The reaction O-AlEt2* + H → O-AlEt* + C2H6 (ligand's removal by a hydrogen atom; following O-H* + AlEt3 → O-AlEt2* + C2H6; the grafted Al is bonded to one O and one OH of the surface) on (101) surface of α-cristobalite SiO2 with 4.9 Q³ silanols per nm² (cell area 1.63 nm²) was studied in r2SCAN+rVV10, where its computed E_LUMO − E_HOMO of the thin slab before the step (surface states counted) equals 4.27 eV, its computed transition-state bandgap of the thin slab with surface states included equals 1.32 eV and its computed HOMO–LUMO gap of the thin slab after reaction (including surface states, any gaseous by-product removed) equals 2.02 eV.
Within r²SCAN, interstitial beryllium diffusion in TiTaN2 (space group I4_1/amd, No. 141) (alloy with ordered site occupancies) is found to have a Q_Bader(Be), lowest-energy state of 1.67 e, a m_Be, lowest-energy state of 0 Bohr magnetons, a defect-induced volume change upon relaxation, lowest-energy state of 9.8 Å^3 and a minimum Be-N distance in the ground state of 1.67 Å.
Within r2SCAN on a learned potential's geometries, an additional C atom in a-Ta75Si25 (results from individual cells averaged) (remark: a learned potential made the glass) is found to have a mean jump length along the easiest percolating path of 1.5 Å.
Within HSE06 on r2SCAN geometries, the O atom (of those within 4 Å) whose 1s level changes most at an O vacancy (charge 0) in amorphous multicomponent oxide with In, Ga and Zn cations in a mole ratio of 5:1:6 (remark: such values missed their lab check; a learned potential made the glass; some sites may ionize in a larger cell; some sites include a lasting rearrangement of the glass) is found to have an absolute value of C_Q(¹⁷O), averaged over the 5 sites with 1 In + 3 Zn coordination of 2.80 MHz.
Within r2SCAN with half a core hole, an O atom (neighbours Ga at 1.88 Å (which has 4 O), Ga at 1.94 Å (4 O), Zn at 2.11 Å (4 O), Zn at 2.12 Å (4 O)) in amorphous Ga-Zn oxide (Ga:Zn = 1:1) (defect-free, quenched sample 4, 1 eV broadening, energy scale calibrated to ZnO's measured peak) (remark: such values missed their lab check; a learned potential made the glass) is found to have a photon energy at which the O K-edge absorption cross section first reaches 0.25 Mb of 532.88 eV, an O K-edge XAS intensity-weighted average energy (IWAE, 528–548 eV) of 538.94 eV and a position of the only O K-edge absorption peak of 535.9 eV.
the reaction Al(N(CH3)2)* + H* → Al* + HN(CH3)2* on Al/Cu-terminated θ-CuAl2(101) was studied in r2SCAN+rVV10//rev-vdW-DF2 (remark: this method puts whole depositions too far uphill), where its reaction energy with each species adsorbed separately equals 0.23 eV.
Within LDA, antipolar o-HfO2 (Pbca) with 6.25% Er cation substitution compensated by 1.56% vacancies on the O sublattice (film constrained in plane to the (001) net of the polar phase, biaxially strained by +2%, own lowest-energy orientation, alloy modeled by one Hf30Er2O63 SQS) (remark: not checked against measurements) is found to have a shortest axis of the pseudocubic unit cell of 4.900 Å, a median of the three pseudocubic lattice parameters of 5.091 Å and a longest pseudocubic lattice parameter of 5.297 Å.
The reaction Ta-N-H* + Si2Cl6 → Ta-N-Si(SiCl3)Cl2* + HCl (next cycle's ligand exchange; following N-H* + TaCl5 → N-TaCl4* + HCl and then N-TaCl4* + NH3 → N-TaCl3(NH2)* + HCl and then N-TaCl3(NH2)* + NH3 → N-TaCl2(NH2)2* + HCl and then N-TaCl2(NH2)2* + NH3 → N-TaCl(NH2)3* + HCl and then N-TaCl(NH2)3* + NH3 → N-Ta(NH2)4* + HCl; the grafted Ta is bonded to one NH of the surface; SiCl3 = trichlorosilyl) on β-Si3N4(0001) slab with 6.0 NH2 and 6.0 NH surface sites per nm² (cell area 1.50 nm²) was studied in RPBE//r2SCAN+rVV10 (remark: not checked against measurements; other bonds change too), where its net energy change from isolated reactants to isolated products equals 0.33 eV, its reaction energy ΔE from non-interacting reactants to adsorbed products, desorption not included equals -0.03 eV and its ΔE for desorption of the volatile product equals 0.36 eV.
Within HSE06 ΔSCF on r2SCAN geometries, a zinc atom occupying an aluminum lattice site paired with the nitrogen vacancy in AlN (charge +2, atom: Al with 4 N at 1.82 to 2.22 Å and 1 Al at 2.64 Å, 2.6 Å from the defect) (remark: such values missed their lab check, which had only other elements) is found to have an Al 2p XPS chemical shift relative to the defect-free host of 1.44 eV.
The etch step *Al + *OH + HCl(g) → *Al-Cl + H2O(g) (HCl turning OH into H2O; once the site has reacted with 1 HCl) on bare α-Al2O3(1-102) (1.22 nm² cell) was studied in rev-vdW-DF2//r2SCAN+rVV10 (remark: not checked against measurements; a higher saddle may lie on the way; the saddle covers only a later part of the step), where its activation energy E_a with respect to the adsorbed reactant state equals 0.69 eV and its E_TS (relative to separated reactants) equals 0.15 eV.
the transition state of the gas-phase ligand exchange Cu(dmap)2 + AlCl3 → Cu(dmap)Cl + Al(dmap)Cl2 (doublet path; dmap: 1-dimethylamino-2-propoxide) was studied in ωB97X-D3(BJ), where its abs(ν_imag) equals 58 1/cm, its additional inter-reactant N–Al bond distance equals 2.40 Å, its MBO(N–Al) for the additional bond between reactants 1 and 2 equals 0.32, its Σq_Hirshfeld (atoms of reactant 1) equals 0.36 e and its net spin population (α − β) on the first reactant moiety equals 0.95.
Within r²SCAN, a palladium atom occupying a lanthanum lattice site in cubic La2O3 (site 8a, first coordination shell 6 × O, average site–O distance 2.45 Å) (remark: the spin is unsure) is found to have a μ_Pd in the PAW sphere at defect charge state q = 0 of 0.64 Bohr magnetons and a μ_Pd in the PAW sphere at defect charge state q = -2 of 0.63 Bohr magnetons.
a Si dangling bond backed by two Si and one O near the SiO2/Si0.75Ge0.25(001) interface, with the Si0.75Ge0.25 strained to Si (0.7 Å into the Si0.75Ge0.25 from interface 2, total charge +1, reaction: Si-F → bare Si + F in a nearby bond) was studied in HISS + transition-state theory with a kT/h prefactor (remark: one path at one site in one model; more than one step, with one saddle converged; not checked against measurements), where its log10 of the reverse rate per second at 125 °C equals -6.1 and its log10 of the reverse rate per second at 400 °C equals 1.9.
the second transition state in the aqueous cleavage of the Si-Si bond of SiH3-SiH3 (a cluster model of silicon) by HF (2 further explicit waters, etchant at 1 mol/L, associative path; at this point: Si-Si breaks and H transfer) was studied in ωB97M-V/SMD//B3LYP-D4, where its bond order (Wiberg) of the Si–Si linkage to the departing fragment equals 0.63, its q_IAO(central Si) equals 0.81 e and its IAO atomic charge on the departing Si atom equals 0.01 e.
The reaction Ta-O + H2S → Ta-SH + H-O of one molecule with one Ta-O bond in non-crystalline Ta2O5 (molecular precursor state for attack at Ta bonded to 5 O, leaving O bonded to 3 Ta at 100° and 141° to the target bond, a single 2.01 Å bond selected for low TS energy) was studied in r2SCAN+rVV10 (remark: a learned potential made the glass), where its Bader effective charge of the Ta being attacked equals 2.89 e, its partial charge (Bader) on the leaving O equals -1.27 e, its QTAIM charge of the molecule's S atom equals 0.08 e and its Bader effective charge of the H atom that undergoes transfer equals 0.03 e.
A tungsten atom occupying a titanium lattice site in antiferrodistortive SrTiO3 (charge +1, spin 1/2, about C1 symmetry, nucleus: Ti with 6 O at 1.88 to 2.03 Å, 3.95 Å from the atom with the most spin) was studied in PBEsol on HSE06 geometries (remark: not checked against measurements; some of the distortion may be the host's own), where its e²qQ/h of ⁴⁷Ti equals -2.95 MHz.
A native oxygen interstitial in bixbyite In2O3 (space group Ia-3, No. 206) (charge state -2, C3 symmetry) was studied in r²SCAN, where its ⟨d(O–In)⟩ (defect O, 4 neighbors, 80-site cell, 1 k-point) equals 2.154 Å and its net spin magnetic moment equals 0 Bohr magnetons.
F on O's site in amorphous In-Ga oxide (In:Ga = 1:5) (at an O site originally bonded to Ga at 1.87 Å, Ga at 1.94 Å, In at 2.16 Å) was studied in HISS (remark: a learned potential made the glass; not checked against measurements; one site in one model), where its Fermi level, counted upwards from the conduction band minimum, at which the ion takes two electrons and parts into a neutral O vacancy and a distant ion (charge +1) equals 0.07 eV.
Within GGA-PBEsol, H diffusion along the Σ5 (001) twist grain boundary in bcc Mo (remark: the same calculation in r2SCAN missed its lab check) is found to have a segregation energy, E_seg, with respect to the most stable bulk site in Mo (negative for attraction) of -0.96 eV.
Within r2SCAN+rVV10, a surface W atom (bonded to 10 W, and to B of the adsorbate; level with the adsorbate-free surface's top heavy atom) beside the adsorbed product of the step BCl3 → BCl2* + Cl* on pristine W(110) (adsorbed at a surface density of 0.88 × 10¹⁴ per cm²) (remark: the product may have lower forms) is found to have a minimum W–W bond length of 2.66 Å, an upper end of the W–W bond-length range of 3.26 Å and a bond length between surface W and adsorbate B of 2.19 Å.
(Bi, Na) co-doped SrZrO3 perovskite (1 Bi and 1 Na on Sr sites per 8 f.u.) (lowest in energy of the configurations tested, no applied stress, space group Pm, referred to pseudocubic axes a ≤ b ≤ c) was studied in LDA (remark: the same calculation in r2SCAN+rVV10 missed its lab check; functionals give different space groups; the cell is polar, so this may be a frozen ferroelectric's response), where its soft-mode frequency along the a axis equals 57 1/cm, its frequency of the soft mode polarized along b equals 34 1/cm, its soft TO mode frequency for E ∥ c equals 50 1/cm, its soft-mode fraction of the ionic dielectric constant along a equals 0.16, its fractional soft-mode contribution to ε_ion along b equals 0.47 and its soft-mode fraction of the ionic dielectric constant along c equals 0.31.
Within HSE, a vanadium atom occupying a tantalum lattice site in Ta3N5 (space group Cmcm, No. 63) (8f Wyckoff site, 6 N neighbours at a mean 2.09 Å, elemental reservoirs) (remark: a hybrid suits this metal reservoir poorly; not checked against measurements) is found to have an E_form (E_F at midgap) of 1.71 eV, a ground-state defect charge for E_F − E_V = E_g/2 of 0.00 e, an E_f(q = +4, E_F = E_VBM) of -1.25 eV, an E_f(q = 0, E_F = E_VBM) of 1.71 eV, an E_f(q = -1, E_F = E_VBM) of 3.12 eV and an E_f(q = -2, E_F = E_VBM) of 4.83 eV.
Within rev-vdW-DF2, an ordered monolayer of the alcohol C4H10O (R-OH → RO* + ½ H2, R = butyl) on pristine Rh(111) (areal density 4.6 nm⁻², 2-molecule supercell) is found to have a number of gauche dihedrals in the tail chains of 0 per cell, a number of adsorbate–surface bonds averaged over the molecules of 2.5 per molecule and a mean bonding distance between oxygen in the molecule and rhodium in the surface of 2.14 Å.
Within LAK on r2SCAN geometries, an In atom (bonded to 5 O; 3.65 Å from the defect) at an O vacancy with one H 2.4 Å away (charge -1; as H on metal; the missing O was bonded to 2 In, 1 Ga and 1 Zn; the metals nearest to the vacant site are In at 1.7 Å, Ga at 1.9 Å, Zn at 2.3 Å, In at 2.6 Å and Zn at 3.4 Å) in amorphous multicomponent oxide with In, Ga and Zn cations in a mole ratio of 1:3:6 (remark: such values missed their lab check, which had only other elements; a learned potential made the glass; it may ionize in a larger cell; metals trap two of the electrons, and in HSE06 such forms are almost never as stable as charge +1) is found to have a ¹¹⁵In quadrupole coupling C_Q (eQV_zz/h) of 244 MHz.
A tantalum atom occupying a hafnium lattice site paired with hydrogen in an interstitial position in monoclinic HfO2 (space group P2_1/c, No. 14) (charge -1, spin 1/2, about C1 symmetry, nucleus: O with 2 Hf at 2.02 to 2.12 Å and 1 Ta at 2.07 Å, 2.07 Å from the atom with the most spin) was studied in HSE, where its atomic p spin population ρ_p (PAW sphere) equals 0.002 electrons.
the reaction Ti(N(CH3)2)3Cp(g) → TiN(s) + 21/4 C(s) + N2(g) + 23/4 CH4(g) was studied in optB88-vdW//rev-vdW-DF2 (remark: this method missed its lab check, putting depositions too far uphill), where its electronic reaction energy ΔE_r equals -5.53 eV, its ΔG at 200 °C with each gas at 1 bar equals -9.50 eV, its ΔG at 300 °C with each gas at 1 bar equals -10.23 eV and its ΔG at 400 °C with each gas at 1 bar equals -10.93 eV.
Vacancy-mediated gold diffusion in Ti2AlN (space group P6_3/mmc, No. 194) (replacing aluminum, with an aluminum-site vacancy as its partner) was studied in PBEsol on r2SCAN geometries (remark: the same calculation in r2SCAN missed its lab check), where its E_a for diffusion at constant c_v equals 0.77 eV.
Within HSE, Si on Ga's site next to a vacancy of As in zinc-blende GaAs (space group F-43m) (in its lowest form at each charge) (remark: the pair may not be bound) is found to have an ε(+2/0) − E_VBM at ΔV/V = -1.5% (hydrostatic) of 0.492 eV, an ε(+2/0) − E_VBM at ΔV/V = +1.5% (hydrostatic) of 0.638 eV, a thermodynamic transition level +2/0 above the valence band edge for -2% biaxial strain on (001), in the most stable defect orientation of 0.265 eV, a thermodynamic transition level +2/0 above the valence band edge for +2% biaxial strain on (001), in the most stable defect orientation of 0.499 eV, an ε(+2/0) − E_VBM for the lowest-energy orientation under [110] uniaxial stress at -1% strain of 0.421 eV and an ε(+2/0) − E_VBM for the lowest-energy orientation under [110] uniaxial stress at +1% strain of 0.539 eV.
A germanium atom occupying a zirconium lattice site paired with the oxygen vacancy in monoclinic ZrO2 (charge +1, spin 1/2, on the O site with 3 Zr at a mean 2.09 Å, about C1 symmetry, nucleus: Ge with 4 O at 1.82 to 2.09 Å, part of the defect and with the most spin) was studied in DD-PBE0 on HSE06 geometries (remark: this charge is never the stable one; the isotropic part lacks core polarization), where its isotropic component of the germanium-73 hyperfine tensor equals -878 MHz and its ⁷³Ge axial hyperfine parameter b (defined by A∥ = a + 2b) equals -13.8 MHz.
Within rev-vdW-DF2, the reaction Ru(C2H5)Cp(CO)2* → Ru(C2H5)(CO)2* + (Cp)* on Ru(10-15) precovered with 8.9 O per nm² (supercell area of 1.69 nm²) (remark: the layer has a lower arrangement that the search missed; the layer rearranges into a higher form than its reference, and a lower one may exist; the search may have missed a lower arrangement of the layer; DFT didn't follow the whole path) is found to have a stretched Ru-C bond length in the TS geometry (bond breaking) of 2.81 Å, an imaginary frequency of the transition state (magnitude, rigid slab) of 79 1/cm, a net atomic Bader charges summed over the adsorbate in the transition state of 0.17 e and a ZPE difference between transition state and initial state of -0.10 eV.
A Ga atom (with a share of the trapped electrons; neighbours O at 1.85, 1.89 and 1.92 Å; nearest metal Ga at 2.49 Å; 1.52 Å from the defect) at an O vacancy (charge 0; the missing O was bonded to 3 Ga; nearest metals Ga at 1.5 Å, Ga at 1.5 Å, Ga at 2.0 Å, Ga at 3.2 Å and Zn at 3.3 Å) in amorphous Ga-Zn oxide (Ga:Zn = 5:1) was studied in HSE06 ΔSCF on r2SCAN geometries (remark: not checked against measurements; a learned potential made the glass), where its Ga 2p core-level binding energy shift relative to the Ga average in the defect-free film equals -0.77 eV.
Within HSE, polar orthorhombic (Pca21) Hf0.5Zr0.5O2 with Y on 3.12% of the cation sites and F on 1.56% of the anion sites (zero stress, single Zr16Hf15YO63F SQS, single domain, axis 1 ∥ long axis, axis 3 ∥ P (fluorite reference)) (remark: not checked against measurements) is found to have a piezoelectric charge constant d33 of -1.6 pm/V, a piezoelectric charge constant d31 of -4.0 pm/V, a piezoelectric charge constant d32 of -2.0 pm/V, a piezoelectric charge constant d15 of -3.7 pm/V, a piezoelectric charge constant d24 of 6.2 pm/V and a thin-film piezoelectric coefficient d33,f along c, substrate-clamped of -3.28 pm/V.